DFT results

Ge monolayer on Si(001)-(2×1), bare except at the reaction site, reaction C2H5* → H* + C2H4(g) (β-hydride elimination; the group's β H atom goes to a surface Ge atom that is two bonds from its site) at the two atoms of one dimer (Ge-C2H5 and Ge-H), periodic surface cell, 2.36 nm² by r2SCAN+rVV10 -> TS distance between the H and Ge atoms that become bonded 1.60 angstrom, R(C-H) in the transition-state geometry, bond broken 1.96 angstrom, R(Ge-C) in the transition-state geometry, shorter of the two bonds broken 2.30 angstrom, R(Ge-C) in the transition-state geometry, longer of the two bonds broken 3.19 angstrom, lower bound on the imaginary frequency of the transition state 425 1/cm